Simulation summary

A surface Mo atom (bonded to 10 Mo, and to N of the adsorbate; 0.1 Å above the adsorbate-free surface's top heavy atom; one of 2 alike) beside intact adsorbed N2H4 on bare Mo(110) surface (coverage 0.89 per nm²) was studied in r2SCAN+rVV10, where its shortest bond length Mo-Mo equals 2.67 Å, its longest bond length Mo-Mo equals 3.19 Å and its bond length Mo-N (to the adsorbate) equals 2.29 Å.